r2SCAN+rVV10 with HSE06 band edges predicts that the VFeSb(110)/Sr2In2O5(100) heterojunction has a band offset VBM(VFeSb) − VBM(Sr2In2O5) of -0.0147 eV.
r2SCAN+rVV10 with HSE06 band edges gives the CsS(101)/MnSe(100) heterojunction a band offset VBM(CsS) − VBM(MnSe) of -1.56 eV and a band offset CBM(CsS) − CBM(MnSe) of -1.05 eV.
r2SCAN+rVV10 with HSE06 band edges gives the MgSiN2(010)/Li2CN2(101) heterojunction a band offset VBM(MgSiN2) − VBM(Li2CN2) of -0.0462 eV and a band offset CBM(MgSiN2) − CBM(Li2CN2) of 0.624 eV.
r2SCAN+rVV10 with HSE06 band edges gives the TlBiS2(0001)/Bi2Se3(0001) heterojunction a band offset VBM(TlBiS2) − VBM(Bi2Se3) of 1.27 eV and a band offset CBM(TlBiS2) − CBM(Bi2Se3) of 1.44 eV.
r2SCAN+rVV10 with HSE06 band edges gives the MnF2(110)/KAs(001) heterojunction a band offset VBM(MnF2) − VBM(KAs) of -3.05 eV and a band offset CBM(MnF2) − CBM(KAs) of 0.422 eV.
r2SCAN+rVV10 with HSE06 band edges predicts that the ThSe2(101)/Cu2O(110) heterojunction has a band offset VBM(ThSe2) − VBM(Cu2O) of -0.128 eV and a band offset CBM(ThSe2) − CBM(Cu2O) of -1.03 eV.
r2SCAN+rVV10 with HSE06 band edges gives the WS2(0001)/MgF2(101) heterojunction a band offset VBM(WS2) − VBM(MgF2) of 5.18 eV and a band offset CBM(WS2) − CBM(MgF2) of -2.95 eV.
r2SCAN+rVV10 with HSE06 band edges gives the BAs(110)/Cu2CdGeSe4(001) heterojunction a band offset VBM(BAs) − VBM(Cu2CdGeSe4) of -0.302 eV and a band offset CBM(BAs) − CBM(Cu2CdGeSe4) of 0.625 eV.